Relaxed structures from a DFT study of SiH3N(CH3)2 adsorbed on Si-terminated tetragonal WSi2(112) precovered with 4.8 CH3 per nm²

They can include metastable forms and reference structures, such as a clean host or a free molecule. Learned potentials proposed many of the starting structures, and made any amorphous part.

A slab (C8H27NSi61W24), relaxed in rev-vdW-DF2 with the first 48 atoms held:
121
Lattice="12.8777 0 0 -3.2607 9.6582 0 0 0 27.5" pbc="T T F"
Si 3.079 3.092 6
Si 9.518 3.092 6
Si -0.154 6.311 6
Si 6.285 6.311 6
Si 3.051 9.531 6
Si 9.49 9.531 6
Si 5.51 2.3 6.67
Si 11.949 2.3 6.67
Si 2.276 5.519 6.67
Si 8.715 5.519 6.67
Si -0.957 8.739 6.67
Si 5.482 8.739 6.67
W 1.479 1.485 7.322
W 7.918 1.485 7.322
W 4.685 4.705 7.322
W 11.124 4.705 7.322
W 1.451 7.924 7.322
W 7.89 7.924 7.322
Si 3.887 0.671 7.973
Si 10.326 0.671 7.973
Si 0.654 3.89 7.973
Si 7.093 3.89 7.973
Si 3.86 7.109 7.973
Si 10.299 7.109 7.973
Si 3.085 3.098 8.643
Si 9.524 3.098 8.643
Si -0.148 6.317 8.643
Si 6.29 6.317 8.643
Si 3.057 9.537 8.643
Si 9.496 9.537 8.643
W 5.493 2.283 9.294
W 11.932 2.283 9.294
W 2.26 5.503 9.294
W 8.699 5.503 9.294
W -0.973 8.722 9.294
W 5.465 8.722 9.294
Si 1.462 1.468 9.946
Si 7.901 1.468 9.946
Si 4.668 4.688 9.946
Si 11.107 4.688 9.946
Si 1.435 7.907 9.946
Si 7.874 7.907 9.946
Si 3.893 0.676 10.616
Si 10.332 0.676 10.616
Si 0.66 3.896 10.616
Si 7.099 3.896 10.616
Si 3.866 7.115 10.616
Si 10.304 7.115 10.616
W 3.086 3.1 11.257
W 9.525 3.1 11.259
W -0.147 6.32 11.259
W 6.291 6.319 11.258
W 3.058 9.538 11.263
W 9.497 9.538 11.258
Si 5.511 2.299 11.887
Si 11.948 2.302 11.886
Si 2.275 5.522 11.889
Si 8.715 5.521 11.887
Si -0.956 8.74 11.888
Si 5.479 8.741 11.888
Si 1.453 1.461 12.79
Si 7.893 1.461 12.8
Si 4.659 4.68 12.788
Si 11.099 4.682 12.794
Si 1.429 7.903 12.801
Si 7.864 7.9 12.792
W 3.905 0.693 13.14
W 10.346 0.691 13.136
W 0.672 3.909 13.138
W 7.112 3.911 13.138
W 3.88 7.127 13.144
W 10.316 7.13 13.139
Si 3.042 3.058 13.866
Si 9.485 3.058 13.87
Si -0.188 6.278 13.872
Si 6.253 6.274 13.869
Si 3.02 9.498 13.885
Si 9.456 9.498 13.869
Si 11.999 2.341 14.507
Si 5.535 2.369 14.505
Si 2.337 5.544 14.512
Si 8.762 5.564 14.509
Si -0.921 8.793 14.506
Si 5.559 8.759 14.504
C 11.99 2.332 16.412
C 5.486 2.431 16.407
C 2.289 5.502 16.415
C 8.75 5.555 16.413
C 5.631 8.735 16.405
C -0.955 8.795 16.408
H 5.26 3.463 16.721
H 6.674 8.567 16.717
H 2.014 0.14 16.761
H 8.575 0.056 16.799
H 11.268 1.608 16.817
H 4.723 1.752 16.814
H 0.121 2.082 16.778
H 6.471 2.158 16.815
H 11.737 3.34 16.779
H 1.625 4.706 16.783
H 8.031 4.827 16.816
H 3.305 5.344 16.811
H 9.76 5.308 16.78
H 1.929 6.475 16.785
H 8.492 6.561 16.781
H 4.995 7.944 16.83
H -1.662 8.053 16.805
H 0.056 8.583 16.791
H 2.505 8.889 17.115
Si 2.724 8.934 18.606
H 6.841 0.466 18.885
H 3.404 7.662 18.989
H 2.998 0.787 19.064
H -0.416 7.83 19.247
H 4.556 1.518 19.541
N 1.297 9.07 19.564
C 3.872 0.68 19.738
H 1.065 6.988 19.784
C 0.481 7.913 19.893
H 3.504 0.778 20.776
H 0.133 7.974 20.94

A slab (C8H27NSi61W24), relaxed in rev-vdW-DF2 with the first 48 atoms held:
121
Lattice="12.8777 0 0 -3.2607 9.6582 0 0 0 27.5" pbc="T T F"
Si 3.079 3.092 6
Si 9.518 3.092 6
Si -0.154 6.311 6
Si 6.285 6.311 6
Si 3.051 9.531 6
Si 9.49 9.531 6
Si 5.51 2.3 6.67
Si 11.949 2.3 6.67
Si 2.276 5.519 6.67
Si 8.715 5.519 6.67
Si -0.957 8.739 6.67
Si 5.482 8.739 6.67
W 1.479 1.485 7.322
W 7.918 1.485 7.322
W 4.685 4.705 7.322
W 11.124 4.705 7.322
W 1.451 7.924 7.322
W 7.89 7.924 7.322
Si 3.887 0.671 7.973
Si 10.326 0.671 7.973
Si 0.654 3.89 7.973
Si 7.093 3.89 7.973
Si 3.86 7.109 7.973
Si 10.299 7.109 7.973
Si 3.085 3.098 8.643
Si 9.524 3.098 8.643
Si -0.148 6.317 8.643
Si 6.29 6.317 8.643
Si 3.057 9.537 8.643
Si 9.496 9.537 8.643
W 5.493 2.283 9.294
W 11.932 2.283 9.294
W 2.26 5.503 9.294
W 8.699 5.503 9.294
W -0.973 8.722 9.294
W 5.465 8.722 9.294
Si 1.462 1.468 9.946
Si 7.901 1.468 9.946
Si 4.668 4.688 9.946
Si 11.107 4.688 9.946
Si 1.435 7.907 9.946
Si 7.874 7.907 9.946
Si 3.893 0.676 10.616
Si 10.332 0.676 10.616
Si 0.66 3.896 10.616
Si 7.099 3.896 10.616
Si 3.866 7.115 10.616
Si 10.304 7.115 10.616
W 3.086 3.1 11.257
W 9.525 3.1 11.258
W -0.147 6.32 11.259
W 6.291 6.319 11.258
W 3.058 9.538 11.263
W 9.497 9.538 11.257
Si 5.511 2.299 11.888
Si 11.948 2.301 11.886
Si 2.275 5.522 11.889
Si 8.715 5.521 11.887
Si -0.956 8.74 11.887
Si 5.479 8.741 11.888
Si 1.453 1.461 12.79
Si 7.893 1.461 12.799
Si 4.659 4.68 12.787
Si 11.098 4.682 12.794
Si 1.429 7.903 12.802
Si 7.864 7.9 12.792
W 3.905 0.692 13.14
W 10.346 0.691 13.136
W 0.672 3.909 13.137
W 7.112 3.91 13.138
W 3.88 7.127 13.144
W 10.316 7.13 13.139
Si 3.043 3.058 13.866
Si 9.485 3.058 13.87
Si -0.187 6.277 13.873
Si 6.253 6.273 13.87
Si 3.02 9.498 13.885
Si 9.456 9.497 13.868
Si 12 2.339 14.507
Si 5.537 2.366 14.506
Si 2.341 5.539 14.512
Si 8.763 5.563 14.508
Si -0.921 8.791 14.505
Si 5.56 8.758 14.504
C 11.991 2.332 16.411
C 5.486 2.424 16.408
C 2.285 5.495 16.415
C 8.753 5.554 16.413
C 5.634 8.736 16.405
C -0.958 8.796 16.406
H 5.263 3.457 16.724
H 6.68 8.579 16.716
H 2.011 0.142 16.756
H 8.569 0.055 16.798
H 11.269 1.608 16.817
H 4.723 1.745 16.815
H 0.123 2.081 16.778
H 6.472 2.149 16.816
H 11.739 3.34 16.778
H 1.633 4.687 16.779
H 8.035 4.825 16.816
H 9.763 5.31 16.78
H 3.301 5.357 16.818
H 1.904 6.461 16.782
H 8.493 6.561 16.78
H 5.006 7.94 16.831
H -1.668 8.055 16.804
H 0.051 8.584 16.793
H 2.507 8.87 17.091
Si 2.71 8.879 18.586
H 6.772 0.438 18.909
H 3.441 7.626 18.938
H 2.911 0.586 19.087
H -0.388 7.618 19.174
N 1.269 8.921 19.531
H 4.441 1.367 19.575
H 1.127 6.825 19.687
C 3.794 0.495 19.751
C 0.504 7.721 19.823
H 3.431 0.546 20.794
H 0.152 7.734 20.871

A slab (C8H27NSi61W24), relaxed in rev-vdW-DF2 with the first 48 atoms held:
121
Lattice="12.8777 0 0 -3.2607 9.6582 0 0 0 27.5" pbc="T T F"
Si 3.079 3.092 6
Si 9.518 3.092 6
Si -0.154 6.311 6
Si 6.285 6.311 6
Si 3.051 9.531 6
Si 9.49 9.531 6
Si 5.51 2.3 6.67
Si 11.949 2.3 6.67
Si 2.276 5.519 6.67
Si 8.715 5.519 6.67
Si -0.957 8.739 6.67
Si 5.482 8.739 6.67
W 1.479 1.485 7.322
W 7.918 1.485 7.322
W 4.685 4.705 7.322
W 11.124 4.705 7.322
W 1.451 7.924 7.322
W 7.89 7.924 7.322
Si 3.887 0.671 7.973
Si 10.326 0.671 7.973
Si 0.654 3.89 7.973
Si 7.093 3.89 7.973
Si 3.86 7.109 7.973
Si 10.299 7.109 7.973
Si 3.085 3.098 8.643
Si 9.524 3.098 8.643
Si -0.148 6.317 8.643
Si 6.29 6.317 8.643
Si 3.057 9.537 8.643
Si 9.496 9.537 8.643
W 5.493 2.283 9.294
W 11.932 2.283 9.294
W 2.26 5.503 9.294
W 8.699 5.503 9.294
W -0.973 8.722 9.294
W 5.465 8.722 9.294
Si 1.462 1.468 9.946
Si 7.901 1.468 9.946
Si 4.668 4.688 9.946
Si 11.107 4.688 9.946
Si 1.435 7.907 9.946
Si 7.874 7.907 9.946
Si 3.893 0.676 10.616
Si 10.332 0.676 10.616
Si 0.66 3.896 10.616
Si 7.099 3.896 10.616
Si 3.866 7.115 10.616
Si 10.304 7.115 10.616
W 9.511 3.086 11.234
W -0.136 6.332 11.249
W 9.496 9.542 11.245
W 3.087 3.098 11.273
W 6.288 6.318 11.251
W 3.059 9.537 11.258
Si 5.519 2.294 11.899
Si 11.913 2.33 11.887
Si 2.281 5.509 11.858
Si 8.738 5.485 11.886
Si -0.965 8.741 11.88
Si 5.473 8.754 11.89
Si 1.428 7.923 12.743
Si 1.445 1.463 12.781
Si 7.949 1.516 12.786
Si 4.674 4.68 12.763
Si 7.861 7.896 12.755
Si 10.985 4.564 13.037
W 3.898 0.684 13.144
W 10.361 0.693 13.138
W 3.88 7.127 13.148
W 10.309 7.125 13.132
W 0.666 3.907 13.156
W 7.115 3.924 13.153
Si -0.234 6.289 13.817
Si 6.245 6.276 13.844
Si 3.034 9.505 13.835
Si 9.455 9.476 13.836
Si 3.059 3.06 13.886
Si 9.379 2.947 14.324
Si 2.202 5.655 14.374
Si 5.557 2.325 14.519
Si 12.053 2.252 14.494
Si 8.716 5.601 14.485
Si 5.653 8.686 14.509
Si -0.988 8.855 14.508
C 9.111 2.709 16.224
H 1.617 7.847 16.248
H 4.682 5.071 16.323
C 5.566 2.038 16.423
C -0.629 2.074 16.395
N 2.107 5.79 16.423
C 8.674 5.891 16.376
H 3.351 7.514 16.429
C 5.726 8.616 16.427
C -1.125 8.869 16.419
H 9.326 1.673 16.513
H 8.072 2.951 16.483
H 8.457 6.961 16.529
H 0.447 1.981 16.618
H 0.571 4.345 16.595
H 0.009 6.037 16.613
H 1.677 0.166 16.723
H 6.399 1.359 16.667
H 4.627 1.562 16.742
H 6.735 8.92 16.749
H 11.73 1.18 16.771
H 9.762 3.368 16.816
H 9.664 5.684 16.815
C 2.352 7.22 16.772
H 5.533 7.603 16.813
H -1.76 8.049 16.788
H 11.861 2.948 16.938
H 7.916 5.289 16.896
H -0.138 8.814 16.903
H 5.005 9.314 16.882
H 5.725 2.969 16.991
H 2.966 3.345 16.969
C 0.795 5.351 16.965
Si 3.446 4.743 17.078
H 2.265 7.362 17.861
H 0.813 5.358 18.069
H 3.574 5.137 18.515

A slab (C8H27NSi61W24), relaxed in rev-vdW-DF2 with the first 48 atoms held:
121
Lattice="12.8777 0 0 -3.2607 9.6582 0 0 0 27.5" pbc="T T F"
Si 3.079 3.092 6
Si 9.518 3.092 6
Si -0.154 6.311 6
Si 6.285 6.311 6
Si 3.051 9.531 6
Si 9.49 9.531 6
Si 5.51 2.3 6.67
Si 11.949 2.3 6.67
Si 2.276 5.519 6.67
Si 8.715 5.519 6.67
Si -0.957 8.739 6.67
Si 5.482 8.739 6.67
W 1.479 1.485 7.322
W 7.918 1.485 7.322
W 4.685 4.705 7.322
W 11.124 4.705 7.322
W 1.451 7.924 7.322
W 7.89 7.924 7.322
Si 3.887 0.671 7.973
Si 10.326 0.671 7.973
Si 0.654 3.89 7.973
Si 7.093 3.89 7.973
Si 3.86 7.109 7.973
Si 10.299 7.109 7.973
Si 3.085 3.098 8.643
Si 9.524 3.098 8.643
Si -0.148 6.317 8.643
Si 6.29 6.317 8.643
Si 3.057 9.537 8.643
Si 9.496 9.537 8.643
W 5.493 2.283 9.294
W 11.932 2.283 9.294
W 2.26 5.503 9.294
W 8.699 5.503 9.294
W -0.973 8.722 9.294
W 5.465 8.722 9.294
Si 1.462 1.468 9.946
Si 7.901 1.468 9.946
Si 4.668 4.688 9.946
Si 11.107 4.688 9.946
Si 1.435 7.907 9.946
Si 7.874 7.907 9.946
Si 3.893 0.676 10.616
Si 10.332 0.676 10.616
Si 0.66 3.896 10.616
Si 7.099 3.896 10.616
Si 3.866 7.115 10.616
Si 10.304 7.115 10.616
W 3.086 3.1 11.259
W 9.525 3.1 11.258
W -0.148 6.32 11.258
W 6.292 6.32 11.259
W 3.058 9.539 11.257
W 9.497 9.538 11.261
Si 5.509 2.301 11.887
Si 11.949 2.3 11.888
Si 2.276 5.521 11.887
Si 8.714 5.522 11.888
Si -0.958 8.741 11.888
Si 5.482 8.74 11.888
Si 1.454 1.462 12.797
Si 7.892 1.461 12.792
Si 4.66 4.682 12.794
Si 11.099 4.681 12.79
Si 1.425 7.9 12.792
Si 7.866 7.901 12.799
W 3.907 0.691 13.138
W 10.344 0.691 13.141
W 0.673 3.911 13.138
W 7.112 3.909 13.138
W 3.878 7.13 13.138
W 10.318 7.128 13.141
Si 3.046 3.06 13.871
Si 9.483 3.058 13.869
Si -0.187 6.277 13.871
Si 6.251 6.278 13.873
Si 3.015 9.498 13.869
Si 9.457 9.497 13.878
Si 5.555 2.347 14.509
Si 11.984 2.361 14.507
Si 8.777 5.544 14.506
Si 2.323 5.565 14.51
Si -0.896 8.772 14.506
Si 5.513 8.793 14.506
C 5.551 2.341 16.413
C 11.968 2.394 16.41
C 8.748 5.528 16.408
C 2.315 5.561 16.413
C -0.878 8.756 16.41
C 5.466 8.791 16.406
H -1.114 3.424 16.748
H 2.063 0.082 16.789
H 8.461 0.143 16.759
H 4.823 1.624 16.82
H 11.209 1.719 16.829
H 0.083 2.104 16.791
H 6.558 2.081 16.777
H 5.31 3.352 16.78
H 1.604 4.827 16.819
H 8.067 4.761 16.804
H 3.328 5.328 16.781
H 9.766 5.348 16.792
H 8.419 6.517 16.763
H 2.047 6.566 16.777
H -1.539 7.978 16.817
H 4.737 8.067 16.798
H 6.463 8.543 16.803
H 0.152 8.577 16.759
H 8.757 8.989 17.535
H 9.567 7.797 18.592
C 8.991 8.734 18.591
H 9.947 0.615 18.695
H 6.213 6.502 18.667
H 9.646 9.535 18.98
N 7.809 8.602 19.422
C 10.355 0.191 19.633
Si 7.092 7.066 19.75
H 8.199 6.087 19.965
H 11.03 0.948 20.073
H 9.516 0.039 20.327
H 6.246 7.219 20.969

A slab (C8H27NSi61W24), relaxed in rev-vdW-DF2 with the first 48 atoms held:
121
Lattice="12.8777 0 0 -3.2607 9.6582 0 0 0 27.5" pbc="T T F"
Si 3.079 3.092 6
Si 9.518 3.092 6
Si -0.154 6.311 6
Si 6.285 6.311 6
Si 3.051 9.531 6
Si 9.49 9.531 6
Si 5.51 2.3 6.67
Si 11.949 2.3 6.67
Si 2.276 5.519 6.67
Si 8.715 5.519 6.67
Si -0.957 8.739 6.67
Si 5.482 8.739 6.67
W 1.479 1.485 7.322
W 7.918 1.485 7.322
W 4.685 4.705 7.322
W 11.124 4.705 7.322
W 1.451 7.924 7.322
W 7.89 7.924 7.322
Si 3.887 0.671 7.973
Si 10.326 0.671 7.973
Si 0.654 3.89 7.973
Si 7.093 3.89 7.973
Si 3.86 7.109 7.973
Si 10.299 7.109 7.973
Si 3.085 3.098 8.643
Si 9.524 3.098 8.643
Si -0.148 6.317 8.643
Si 6.29 6.317 8.643
Si 3.057 9.537 8.643
Si 9.496 9.537 8.643
W 5.493 2.283 9.294
W 11.932 2.283 9.294
W 2.26 5.503 9.294
W 8.699 5.503 9.294
W -0.973 8.722 9.294
W 5.465 8.722 9.294
Si 1.462 1.468 9.946
Si 7.901 1.468 9.946
Si 4.668 4.688 9.946
Si 11.107 4.688 9.946
Si 1.435 7.907 9.946
Si 7.874 7.907 9.946
Si 3.893 0.676 10.616
Si 10.332 0.676 10.616
Si 0.66 3.896 10.616
Si 7.099 3.896 10.616
Si 3.866 7.115 10.616
Si 10.304 7.115 10.616
W 3.086 3.1 11.259
W 9.525 3.1 11.258
W -0.148 6.319 11.258
W 6.292 6.32 11.259
W 3.058 9.539 11.258
W 9.497 9.538 11.261
Si 5.509 2.301 11.887
Si 11.949 2.3 11.888
Si 2.276 5.521 11.887
Si 8.714 5.522 11.888
Si -0.958 8.741 11.888
Si 5.482 8.74 11.888
Si 1.454 1.462 12.798
Si 7.892 1.461 12.792
Si 4.66 4.682 12.794
Si 11.099 4.681 12.79
Si 1.426 7.9 12.793
Si 7.866 7.901 12.799
W 3.907 0.691 13.138
W 10.345 0.691 13.141
W 0.673 3.911 13.138
W 7.112 3.909 13.138
W 3.878 7.13 13.138
W 10.319 7.128 13.141
Si 3.046 3.059 13.871
Si 9.484 3.058 13.87
Si -0.186 6.276 13.871
Si 6.251 6.278 13.873
Si 3.016 9.498 13.869
Si 9.457 9.497 13.878
Si 5.556 2.346 14.509
Si 11.984 2.36 14.507
Si 8.776 5.545 14.507
Si 2.325 5.564 14.51
Si -0.893 8.77 14.506
Si 5.516 8.791 14.507
C 5.551 2.341 16.413
C 11.968 2.394 16.41
C 8.748 5.531 16.409
C 2.317 5.56 16.413
C -0.875 8.753 16.409
C 5.474 8.788 16.407
H -1.113 3.424 16.748
H 2.063 0.078 16.789
H 8.473 0.14 16.762
H 4.824 1.623 16.82
H 11.209 1.719 16.829
H 0.083 2.103 16.791
H 6.559 2.082 16.778
H 5.309 3.352 16.78
H 1.606 4.826 16.82
H 8.063 4.767 16.806
H 3.329 5.328 16.781
H 9.765 5.346 16.793
H 8.424 6.522 16.764
H 2.047 6.565 16.777
H -1.533 7.973 16.817
H 4.745 8.065 16.802
H 6.472 8.538 16.8
H 0.156 8.578 16.758
H 8.775 8.989 17.548
H 9.595 7.807 18.607
C 9.02 8.744 18.604
H 9.967 0.616 18.711
H 6.239 6.523 18.717
H -3.197 9.548 18.979
N 7.847 8.62 19.45
C 10.391 0.21 19.65
Si 7.13 7.088 19.79
H 8.237 6.108 19.998
H 11.069 0.977 20.067
H 9.563 0.067 20.359
H 6.296 7.247 21.017
